DFT results

zinc-blende ZnSe (F-43m, cubic), +1% uniaxial strain along [110], other dimensions held by HSE12s → calculated electronic band gap 2.56 eV; vs observed: unstrained ZnSe (F-43m): band gap = 2.8 eV (bulk)
Ba4MgTe5 (I4/mmm, tetragonal) by DD-RSH-CAM → calculated electronic band gap 2.23 eV
Mg2Al2Te4Se (P-3m1, trigonal), +1% uniaxial strain along [1-100] by HSE06+D3 → calculated electronic band gap 1.51 eV
YSc3GaN5 (R3m, rhombohedral) by HSE06 hybrid DFT → calculated electronic band gap 1.34 eV
pyrochlore Lu2V2O7, +2.4% uniaxial strain along [110] by r2SCAN meta-GGA → calculated electronic band gap 0.00 eV
MgHfF6 (R-3, rhombohedral) by DFT (PBEsol) → calculated electronic band gap 7.58 eV
Cu2SnTe3 (Imm2), +1.6% biaxial strain in the (001) plane, other dimensions held by HSE06 hybrid DFT (remark: doubtful) → calculated electronic band gap 0.23 eV
ordered Cd0.2Hg0.8S0.4Se0.6 (R3m, rhombohedral) by DFT-LDA → calculated electronic band gap 0.00 eV
1T-platinum disulfide, +2.25% shear strain between [1-100] and [0001] by r2SCAN meta-GGA → calculated electronic band gap 0.88 eV; vs observed: unstrained PtS2 (P-3m1): band gap = 0.95 eV (layer-type structure)
Nb8Hf (I4/mmm, tetragonal), on the lattice of Nb8V by HSE06 hybrid DFT → calculated electronic band gap 0.00 eV
ordered Sc0.5Al0.5N (R3m, rhombohedral), -2% biaxial strain in the (11-20) plane by r2SCAN meta-GGA → calculated electronic band gap 3.37 eV
CdMoN2 (P6_3/mmc, hexagonal) by r2SCAN meta-GGA → calculated electronic band gap 0.00 eV
V2NSb (P6_3/mmc, hexagonal) by HISS+SOC → calculated electronic band gap 0.00 eV
MgNbVO2F8 (Cm, monoclinic), +1.2% uniaxial strain along [100] by HSE06+D3(BJ) → calculated electronic band gap 4.79 eV
HgAt2 (P4_2/nmc, tetragonal) by r2SCAN+D4+SOC → calculated electronic band gap 0.00 eV
NaBiSe2 (R-3m, rhombohedral) by r2SCAN50 → calculated electronic band gap 3.69 eV